Simulation summary

transition-state theory on rev-vdW-DF2//r2SCAN+rVV10 run on clean (110) surface of tungsten, reaction [C5H4N]* + Ru(tmm)(CO)3 → [C5H4N]Ru(tmm)(CO)2* + CO (Ru(tmm)(CO)3 = tricarbonyl(trimethylenemethane)ruthenium) at a full inhibitor layer of pyridine (bound by pyridine → C5H4N* + ½ H2; 4.7 per nm²), less one molecule per cell,, 1.48 nm² slab cell, gas phase at 10 Pa (remark: not checked against measurements; a structure isn't fully relaxed; an upper limit; from a constrained structure, not a true saddle; the true top may be higher; with estimated vibrations) finished: log10 of the rate constant of the reaction from the adsorbed state in s⁻¹ (250 °C) = -0.5
hybrid DFT (HSE06) run on beta-Si3N4 (space group P63/m), Au migration by the interstitial mechanism, path: the lowest for long-range travel along one line, charge -1 (remark: not checked against measurements) finished: lowest principal value of the saddle's elastic dipole less the ground state's orientation average (positive if it expands the crystal) = -1.5 eV, middle principal value of the saddle's elastic dipole less the ground state's orientation average (positive if it expands the crystal) = 0.1 eV, highest principal value of the saddle's elastic dipole less the ground state's orientation average (positive if it expands the crystal) = 0.1 eV
rev-vdW-DF2//r2SCAN+rVV10 run on hydroxylated β-Ga2O3(010) with 5.8 terminal and 5.8 bridging OH/nm², reaction O-H* + O-Sn(NMe2)3* → (O)2Sn(NMe2)2* + HNMe2 (later ligand exchange; following O-H* + Sn(NMe2)4 → O-Sn(NMe2)3* + HNMe2; the grafted Sn is bonded to one O and one OH of the surface), surface supercell of 1.37 nm² (remark: not checked against measurements; the initial surface has a lower form) finished: reaction energy (to the separated products) = 0.75 eV, reaction energy (to the separated products, at the best site found) = -0.12 eV, reaction energy (to the adsorbed products, before desorption) = -0.67 eV
transition-state theory on rev-vdW-DF2//r2SCAN+rVV10 run on amorphous RuO2 film on Ru(0001) bearing 3.8 OH/nm² (model of the native oxide on Ru), reaction O-H* + Ru(tmm)(CO)3 → O-Ru(CO)3(tmm·H)* (Ru(tmm)(CO)3 = tricarbonyl(trimethylenemethane)ruthenium) at a full inhibitor layer of bis(dimethylamino)dimethylsilane (bound by SiMe2(NMe2)2 + H* → SiC4H12N* + C2H7N; 1.9 per nm²), less one molecule per cell,, 1.57 nm² slab cell, gas phase at 10 Pa (remark: not checked against measurements; from a constrained structure, not a true saddle; its electronic state is in doubt; one patch of a glass that a learned potential made; the true top may be higher; with estimated vibrations) finished: Arrhenius activation energy of the reaction from the adsorbed state (250 °C) = 0.85 eV, log10 of the rate constant of the reaction from the adsorbed state in s⁻¹ (250 °C) = 4.2, log10 of the forward rate per site in s⁻¹, ignoring the reverse reaction (250 °C) = -3.7
r2SCAN on r2SCAN+rVV10 geometries run on hydroxylated (001) face of anatase-phase TiO2 bearing 4.7 terminal OH groups per square nanometer, surface O atom (bonded to 3 Ti; 3.5 Å below the surface's top heavy atom) (remark: the real surface's full reconstruction is left out) finished: Bader charge of O (ground state) = -1.19 e, Bader charge of O (with the core hole, counting its charge) = -0.77 e
transition-state theory on rev-vdW-DF2//r2SCAN+rVV10 run on non-crystalline SiO2 with 4.1 OH groups per square nanometre and Ru(CO)3(tmm·H) grafted onto O by reaction of Ru(tmm)(CO)3 with a surface O-H group, reaction Ru(CO)3(tmm·H)* + H2 → Ru(CO)2(tmm·H)(H2)* + CO, 1.45 nm² slab cell, gas phase at 10 Pa (remark: not checked against measurements; a lower path may exist; one patch of a glass that a learned potential made; the ligand could probably leave far faster unaided; the slab has a lower form; with estimated vibrations) finished: log10 of the net rate per site in s⁻¹, ignoring competing reactions (150 °C) = -14.8, log10 of the net rate per site in s⁻¹, ignoring competing reactions (250 °C) = -11.3, log10 of the net rate per site in s⁻¹, ignoring competing reactions (350 °C) = -8.9, log10 of the net rate per site in s⁻¹, ignoring competing reactions (450 °C) = -7.2
ωB97M-V/SMD//B3LYP-D4 with 12 explicit outer waters run on neutral complex [SnCl4(H2O)2] in water, octahedral, spin multiplicity 1 finished: total intrinsic atomic orbital charge on the outer waters = 0.41 e
r2SCAN on r2SCAN+rVV10 geometries run on bare Si(100) slab with p(2×2) dimer buckling, C atom (bonded to O and S, and to Si of the surface) of intact adsorbed COS, θ = 0.85 nm⁻² (remark: partly dissociated, with a bond stretched by over 18%; less sure, as electrons probably drifted into a level that the hole pulls down) finished: Bader charge of C (with the core hole, counting its charge) = -0.12 e, adsorbate's gain of Bader electrons with the core hole (which overstates the charge transfer) = 0.52
PBEsol on HSE06 geometries run on SiO2 on Si3N4 (model 2), model's 3 Si atoms bonded to three N and one H in the amorphous Si3N4 in a stack (remark: atoms' shifts narrowly missed their lab check; one small model of the interface; the frozen core made Si's shifts 12% too large in test molecules) finished: mean initial-state Si 2p binding-energy shift (relative to the mean line inside the amorphous Si3N4) = -0.22 eV, lowest initial-state Si 2p binding-energy shift (relative to the mean line inside the amorphous Si3N4) = -0.79 eV, highest initial-state Si 2p binding-energy shift (relative to the mean line inside the amorphous Si3N4) = 0.20 eV
r2SCAN+rVV10//rev-vdW-DF2 run on the reaction IrCp(CO)* → Ir(Cp)* + CO* on Al/Ir-terminated IrAl(110) (remark: this method puts whole depositions too far uphill) finished: reaction energy (each species adsorbed separately) = -0.40 eV
RPBE//rev-vdW-DF2 run on CH3CHCH(ads) → CH3CCH(ads) + H(ads) on Al-terminated θ-phase CuAl2(001) (remark: not checked against measurements) finished: reaction energy (each species adsorbed separately) = 0.59 eV
hybrid DFT (HSE06) run on O interstitial in an amorphous In-Zn mixed oxide (In:Zn = 1:3 by moles of metal), at a site where it rests at charge 0 as a peroxide ion, with O bonded to Zn at 2.12 Å, In at 2.16 Å, and O bonded to Zn at 1.99 Å, Zn at 2.04 Å, Zn at 2.13 Å (remark: a learned potential made the glass; not checked against measurements, and a related check on crystals missed; a single hole may be bound too weakly; one site in one model) finished: transition level below conduction band (0/-1) = 0.39 eV, transition level below conduction band (-1/-2) = 0.91 eV, transition level above valence band (0/-1) = 1.68 eV, transition level above valence band (-1/-2) = 1.17 eV
ωB97X-D3(BJ) run on gaseous Sb(NMe2)3, name: tris(dimethylamido)antimony finished: shortest Sb-N distance (center to ligand) = 2.010 Å, longest Sb-N distance (center to ligand) = 2.026 Å, smallest N-Sb-N angle = 92 degrees, largest N-Sb-N angle = 106 degrees
DFT-PBEsol run on Ca2ZrO4 in the Ruddlesden-Popper structure, stress-free, space group Pbca, the ideal Ruddlesden-Popper cell's axes a ≤ b, single domain at 0 K and fixed strain finished: lowest principal static permittivity = 15.7, middle principal static permittivity = 24.2, highest principal static permittivity = 25.1
HSE06-D3(BJ)//r2SCAN+rVV10 run on amorphous Al2O3 with 7.2 OH per nm², WF6 adsorbed on a full inhibitor layer of acetic acid (bound by AcOH + OH* → C2H3O2* + H2O; 5.4 per nm²), 1.11 nm² cell (remark: not checked against measurements; one patch of a glass that a learned potential made; the reference layer relaxed to a lower form; the slab has a lower form) finished: molecular adsorption energy (negative if bound) = -0.46 eV
CCSD(T)//ωB97X-D3(BJ) run on gas-phase dissociative electron attachment e⁻ + Si2H5(NiPr2) → SiH3SiH2N(CH(CH3)2)CHCH3⁻ (rearranged) + CH3, parent molecule: (diisopropylamino)disilane (remark: not checked against measurements) finished: thermochemical threshold energy at 0 K = 2.13 eV
r2SCAN-D4//ωB97X-D3(BJ) run on gaseous ZnBrI, name: bromoiodozinc (remark: not checked against measurements) finished: adiabatic ionization energy = 9.65 eV, adiabatic electron affinity = 1.38 eV
r2SCAN + spin-orbit coupling run on LuB12 (space group Fm-3m), r2SCAN structure finished: ballistic conductance per area (across the (001) plane) = 0.362 ×10¹⁵ S/m², ballistic conductance per area (across the (110) plane) = 0.413 ×10¹⁵ S/m², ballistic conductance per area (across the (111) plane) = 0.424 ×10¹⁵ S/m²
RPBE on rescaled rev-vdW-DF2 geometries run on Sb in place of one Al atom in the top plane of the Al/Sc-terminated Al3Sc(111) surface (remark: the same calculation in rev-vdW-DF2 missed its lab check on pure metals) finished: substitution energy (Sb taken from gaseous SbH3 minus 3/2 H2, Al returned to solid Al) = -1.88 eV, segregation energy (from the like site 4.9 Å deep, negative if this site is favored) = -1.40 eV
DD-RSH-CAM run on InAs, Mn_i defect (remark: this charge state isn't settled) finished: distance from the Mn atom to its nearest neighbour, As (charge +2) = 2.63 Å
HSE06 on r2SCAN geometries run on Zn atom inserted into amorphous Al2SiO5, charge q = +2, E_F − E_VBM = E_g/2, mean of the per-cell minimum-energy sites (remark: not checked against measurements; a learned potential made the glass) finished: solution energy (against a free Zn atom) = -1.01 eV
r2SCAN+rVV10 with HSE06 band edges run on As2Se3 (space group C2/m), interstitial Cl, in the growth that favours it most, with chemical potentials relative to the elements of -1.2 eV for Cl (remark: a lower state may be missing; not converged with the cell's size; not checked against measurements) finished: formation energy with Fermi level at valence band top (charge +1) = 1.57 eV, formation energy with Fermi level at valence band top (charge -1) = 2.66 eV, formation energy with Fermi level in mid gap = 2.10 eV
HSE06 on r2SCAN geometries run on amorphous mixed oxide of indium, gallium and zinc in the atomic proportions 2:1:2, O atom (bonded to 2 In and 1 Zn; to 3 In and 1 Zn without the defect; 3.14 Å from the defect) at interstitial H (charge -1; as H on metal; nearest metals Zn at 1.6 Å, In at 2.1 Å, Zn at 2.5 Å, Ga at 2.5 Å and Zn at 3.2 Å) (remark: such values missed their lab check; a learned potential made the glass; usually not the lowest form at this charge; includes a lasting rearrangement of the glass) finished: quadrupole coupling C_Q of ¹⁷O = 4.68 MHz
hybrid DFT (HSE06) run on hexagonal La2O3 (space group P-3m1), vacancy of O next to interstitial H, charge -2, spin 3/2, on the O site with 4 La at a mean 2.39 Å, about C3v symmetry, nucleus: H with 4 La at 2.33 to 2.44 Å, part of the defect, 3.63 Å from the atom with the most spin (remark: the ground state is unsure) finished: isotropic ¹H hyperfine coupling a = -6.15 MHz, axial ¹H hyperfine coupling b (A∥ = a + 2b) = 1.87 MHz, net spin on the atom (in its Voronoi cell) = 0.320 electrons, net s spin on the atom (in its PAW sphere) = -0.005 electrons, net p spin on the atom (in its PAW sphere) = 0.002 electrons